According to RPBE on rescaled r2SCAN geometries, an interstitial S atom (S_i) in copper dialuminide [I4/mcm, no. 140] (under 1 bar of S2, if no compound forms) (remark: not checked against measurements) has a log₁₀ solubility of S (S/host atomic ratio) at 100 °C of -5.2, a log₁₀ solubility of S (S/host atomic ratio) at 400 °C of -5.3 and a log₁₀ solubility of S (S/host atomic ratio) at 800 °C of -5.3.